Calculated properties

formula; method; remark; result
P-4m2 InGaAs2(100) [zincblende (110)] on Pmn21 AgCu2PS4(110); r2SCAN+rVV10; -; "work of separation 0.369 J/m^2; shortest interfacial contact distance 2.51 angstrom; interface dipole -0.264 eV"
Ga (100) on top of TiB (101); r2SCAN+rVV10; -; "work of separation 3.58 J/m^2; shortest interfacial contact distance 2.27 angstrom; contact potential difference Φ(Ga) − Φ(TiB) 1.27 eV"
CuAlTe2 (001) on top of Si (100); r2SCAN+rVV10; -; shortest interfacial contact distance 2.19 angstrom
B6O (10-11) on top of TiO2 (101) (P42/mnm), lattice match 2; r2SCAN+rVV10; -; "work of separation 3.54 J/m^2; shortest interfacial contact distance 1.44 angstrom; interface dipole 0.836 eV"
cubic ZnS (110)/LaGaO3 (100) interface, lattice match 2; r2SCAN+rVV10 with HSE06 band edges; -; "barrier height for holes going from ZnS to LaGaO3 2.00 eV; barrier height for electrons going from LaGaO3 to ZnS -0.101 eV"
Pd3Sr/HfO2; r2SCAN; "a learned potential made the glass; this method failed a lab check: effective work function on HfO₂"; effective work function of the metal on the dielectric 4.06 eV
Zr3GeO8 (001)/CaO2 (001) interface; r2SCAN+rVV10 with HSE06 band edges; -; "barrier height for holes going from Zr3GeO8 to CaO2 -1.80 eV; barrier height for electrons going from CaO2 to Zr3GeO8 -1.19 eV"
TmAu (110)/tetragonal PbTiO3 (210) interface, lattice match 3; r2SCAN+rVV10 with HSE06 band edges; "this method failed a lab check: a barrier's change between two metals on one substrate; 4f levels left out"; "n-SBH 0.340 eV; p-SBH 2.52 eV"
ZrSe2/MoTeS bilayer; r2SCAN+rVV10 with HSE06 band edges; -; barrier height for electrons going from MoTeS to ZrSe2 -0.168 eV
Pmn21 WTe2(001) on Fm-3m Au(111); r2SCAN+rVV10; -; "work of separation 0.792 J/m^2; shortest interfacial contact distance 2.74 angstrom; contact potential difference Φ(WTe2) − Φ(Au) -0.544 eV"
ZnAs2 (100)/NdSF (001) interface; r2SCAN+rVV10 with HSE06 band edges; 4f levels left out; "barrier height for holes going from ZnAs2 to NdSF 1.75 eV; barrier height for electrons going from NdSF to ZnAs2 0.581 eV"
junction between InxGa1−xAs (x = 0.875) and In0.9375Ga0.0625As0.75P0.25 grown on InAs0.625P0.375(001); HSE06 + SOC; -; "barrier height for electrons going from In0.875Ga0.125As to In0.9375Ga0.0625As0.75P0.25 0.111 eV; barrier height for holes going from In0.875Ga0.125As to In0.9375Ga0.0625As0.75P0.25 0.103 eV; calculated band gap E_g of In0.875Ga0.125As 0.348 eV; calculated band gap E_g of In0.9375Ga0.0625As0.75P0.25 0.562 eV"
scheelite-type hafnium germanate; r2SCAN; -; "density 8.44 g/cm3; formation energy with respect to competing phases -18 meV atom⁻¹; cohesive energy 6.43 eV/atom"
MgBr2 on WSe2; r2SCAN+rVV10 with HSE06 band edges; -; barrier height for electrons going from WSe2 to MgBr2 1.35 eV
PrMg (100) on top of PdHg (111); r2SCAN+rVV10; -; "work of separation 3.07 J/m^2; shortest interfacial contact distance 2.71 angstrom; contact potential difference Φ(PrMg) − Φ(PdHg) -1.99 eV"
LaRu2 (100) on top of α-W (111), lattice match 3; r2SCAN+rVV10; -; "work of separation 4.91 J/m^2; shortest interfacial contact distance 2.45 angstrom; contact potential difference Φ(LaRu2) − Φ(W) -0.569 eV"